{"compound": "•Si≡C3 defect near the SiO2/4H-SiC(11-20) interface", "system": "0.8 Å into the 4H-SiC from interface 2", "method": "HISS", "remark": "one site in one model; the same calculation in HSE06 failed its lab check", "E(+1/0) − EV in terms of the 4H-SiC valence band edge [eV]": 1.98, "E(0/-1) − EV in terms of the 4H-SiC valence band edge [eV]": 3.43}